Computed values

Crystal	Case	Functional	Remark	Initial-state In 1s binding-energy shift (relative to its element's mean in the defect-free film) [eV]	Initial-state In 1s binding-energy shift (relative to the same atom without the defect) [eV]
amorphous In-Ga-Zn oxide (In:Ga:Zn = 1:4:1)	In atom (bonded to 6 O; to 5 O without the defect; 3.17 Å from the defect) at an O vacancy holding one H (charge -1; as H on metal; the missing O was bonded to 1 In and 2 Ga; nearest metals In at 1.7 Å, Ga at 1.9 Å, Ga at 1.9 Å, Ga at 3.2 Å and Ga at 3.6 Å)	DFT (r2SCAN)	not checked against measurements; a learned potential made the glass; metals trap two of the electrons, and in HSE06 such forms are almost never as stable as charge +1; without the cell's charged background, about 0.2 eV higher per unit of positive charge; with the core hole its sign may differ	0.41	-0.12